strontium rhodium phosphide SrRh₂P₂ [#154], Ru on the Rh site (site 2 of 2), site fraction 1/12 / HSE06 / substitution energy: 0.59 eV
CrPO₅ [#9] / r²SCAN+rVV10 / theoretical widest gap near the Fermi level: 1.245 eV / theoretical gap between filled and empty levels: 1.245 eV